Calculated properties

## monoclinic In5GaAsPSb4 in Cm
M06-SX results
remark: doubtful: it includes the strain energy of another functional's geometry
excess enthalpy over a mechanical mixture of Cm In5GaAs2Sb4 and Cm In5GaP2Sb4: -0.055 meV/atom